Calculated properties

DFT-r2SCAN gives the carbon-vacancy pair (C_O–Va_O) in β-gallium sesquioxide (on the O site with 4 Ga neighbours at a mean 2.01 Å and the O site with 3 Ga neighbours at a mean 1.87 Å, net spin 1 μB at charge -1 and 0 μB at charge -2, in a metastable form at charge -1) (remark: one charge is never the lowest (negative U); the carrier changes its orbital on the way; the host also self-traps holes; such barriers missed their lab check, and real ones can be far lower) a hole capture barrier from Marcus theory (initial charge state -2) of 0.42 eV.
DFT-r2SCAN predicts that a chlorine substitutional on oxygen in sapphire (aluminum(III) oxide) (net spin 1 μB at charge 0 and 0 μB at charge -1) (remark: one charge is never the lowest (negative U); from an extrapolated curve; such barriers missed their lab check, and real ones can be far lower) has a Marcus electron-capture barrier, q = 0 of 0.18 eV.
HISS predicts that an iron substitutional on titanium in anatase titanium(IV) oxide (net spin 4 μB at charge 0 and 5 μB at charge -1) (remark: the host also self-traps holes; such barriers missed their lab check, and real ones can be far lower) has a hole capture barrier from Marcus theory (initial charge state -1) of 0.00 eV.
HISS predicts that a nickel substitutional on lanthanum in hexagonal lanthanum sesquioxide (net spin 4 μB at charge +1 and 3 μB at charge 0) (remark: the same atoms are lower as another defect; such barriers missed their lab check, and real ones can be far lower) has a Marcus electron-capture barrier, q = +1 of 2.47 eV.
DFT-HSE06 predicts that a carbon substitutional on aluminum in aluminium nitride (AlN) (net spin 1 μB at charge +2 and 0 μB at charge +1) (remark: one vibration describes it poorly; from an extrapolated curve; such barriers missed their lab check, and real ones can be far lower) has a hole capture barrier from Marcus theory (initial charge state +1) of 0.34 eV.
DFT-r2SCAN gives Pt on Si's site next to Se on Si's site in diamond cubic Si in Fd-3m (net spin 0 μB at charge +2 and 1 μB at charge +1) (remark: such barriers missed their lab check, and real ones can be far lower) a Marcus electron-capture barrier, q = +2 of 0.83 eV, a classical thermal barrier for hole capture from the 1D configuration-coordinate model, starting charge state +1 of 0.00 eV and a hole capture barrier from Marcus theory (initial charge state +1) of 0.00 eV.
DFT-r2SCAN predicts that interstitial Ta in zinc-blende GaAs in F-43m (net spin 3 μB at charge +2 and 2 μB at charge +1) (remark: such barriers missed their lab check, and real ones can be far lower) has a Marcus electron-capture barrier, q = +2 of 0.03 eV, a classical thermal barrier for hole capture from the 1D configuration-coordinate model, starting charge state +1 of 0.39 eV and a hole capture barrier from Marcus theory (initial charge state +1) of 0.33 eV.
DFT-r2SCAN predicts that the aluminum-beryllium pair (Al_Ga–Be_Ga) in gallium mononitride (GaN) (net spin 1 μB at charge 0 and 0 μB at charge -1) (remark: one charge would lose its carrier to a band; from an extrapolated curve; such barriers missed their lab check, and real ones can be far lower) has a Marcus electron-capture barrier, q = 0 of 0.89 eV, a classical thermal barrier for hole capture from the 1D configuration-coordinate model, starting charge state -1 of 0.19 eV and a hole capture barrier from Marcus theory (initial charge state -1) of 0.21 eV.
DD-r2SCAN gives C on O's site next to P on Si's site in α-quartz SiO2 in P3221 (net spin 1 μB at charge +2 and 2 μB at charge +1, in a metastable form at charge +1) (remark: one charge is never the lowest (negative U); it has rearranged away from the named sites; the pair isn't bound at some charges; one vibration describes it poorly; such barriers missed their lab check, and real ones can be far lower) a Marcus electron-capture barrier, q = +2 of 0.71 eV.
DFT-HSE06 gives a carbon substitutional on oxygen in ferroelectric orthorhombic hafnium(IV) oxide (on the O site with 4 Hf neighbours at a mean 2.18 Å, net spin 0 μB at charge +4 and 1 μB at charge +3, in a metastable form at charge +4) (remark: it has rearranged away from the named sites; such barriers missed their lab check, and real ones can be far lower) a Marcus electron-capture barrier, q = +4 of 0.76 eV, a classical thermal barrier for hole capture from the 1D configuration-coordinate model, starting charge state +3 of 0.17 eV and a hole capture barrier from Marcus theory (initial charge state +3) of 0.13 eV.
DD-r2SCAN gives the beryllium-magnesium pair (Be_Si–Mg_Si) in 4H-carborundum (on the hexagonal site of Si and the hexagonal site of Si, net spin 1 μB at charge -1 and 0 μB at charge -2, in a metastable form at charge -2) (remark: the spin is unsure; such barriers missed their lab check, and real ones can be far lower) a Marcus electron-capture barrier, q = -1 of 2.12 eV and a hole capture barrier from Marcus theory (initial charge state -2) of 0.51 eV.